{"formula": "amorphous Si3N4 film surface with NH2 and NH site densities of 4.3 and 4.3 nm⁻², respectively", "case": "reaction N-H* + RuCp2 → N-Ru(C5H5)* + CpH (RuCp2 = bis(cyclopentadienyl)ruthenium) at a full inhibitor layer of acetylacetone (enol) (bound by Hacac + NH2* → C5H7O2* + NH3; 3.4 per nm²), less one molecule per cell,, in-plane cell area 1.16 nm², pressure of the gas 10 Pa", "xc": "transition-state theory on ωB97M-V//r²SCAN+rVV10", "remark": "not checked against measurements; its edge-sharing tetrahedra may be unusually reactive; one patch of a glass that a learned potential made; the slab has a lower form; with estimated vibrations", "log10 of net reaction events per site per second at 150 °C, disregarding competing reactions": -38.4, "log10 of net reaction events per site per second at 250 °C, disregarding competing reactions": -31.2, "log10 of net reaction events per site per second at 350 °C, disregarding competing reactions": -26.3}
{"formula": "OH-terminated amorphous Al2O3 (7.2 OH nm⁻²)", "case": "reaction O-[C5H15N2Si]* + MoO2Cl2 → O-MoOCl2(O[C5H15N2Si])* at a full inhibitor layer of tris(dimethylamino)(methyl)silane (bound by SiMe(NMe2)3 + H* → SiC5H15N2* + C2H7N; 1.8 per nm²), in-plane cell area 1.11 nm², pressure of the gas 10 Pa", "xc": "transition-state theory on r²SCAN+rVV10", "remark": "not checked against measurements; one patch of a glass that a learned potential made; other bonds change too; the product can fall back, so it assumes a further step that takes 1 s; the slab has a lower form; with estimated vibrations", "log10 of net reaction events per site per second at 250 °C, disregarding competing reactions": -6.9, "log10 of net reaction events per site per second at 400 °C, disregarding competing reactions": -8.5, "log10 of net reaction events per site per second at 550 °C, disregarding competing reactions": -9.5}